WC (Fm-3m): calculated and measured properties

Lattice constant a
- calculated, PBEsol: 4.347 Å
- calculated, r2SCAN: 4.365 Å
- calculated, PBE: 4.384 Å
- lab: 4.22 Å (cubic, powder, X-ray diffraction)
- lab: 4.25 Å (β, B1 (rock-salt), spark-prepared under oil)
- lab: 4.266 Å (γ, cubic B1)
- lab: 4.252 Å (β, B1 (rock-salt), single-phase cubic)

Band gap
- calculated, HSE06: 0.00 eV
- calculated, BLYP: 0.00 eV
- calculated, r2SCAN: 0.00 eV
- calculated, PBE: 0.00 eV
- calculated, PBEsol: 0.00 eV
- calculated, LAK: 0.00 eV
- calculated, MS1: 0.00 eV
- calculated, PW91: 0.00 eV
- calculated, revPBE: 0.00 eV
- calculated, LDA: 0.00 eV
- calculated, r2SCAN+D3(BJ)-ATM+SOC: 0.00 eV
- calculated, rev-vdW-DF2: 0.00 eV
- calculated, WC: 0.00 eV
- calculated, r2SCAN+SOC: 0.00 eV
- lab: 0 eV (cubic, a metal, no gap)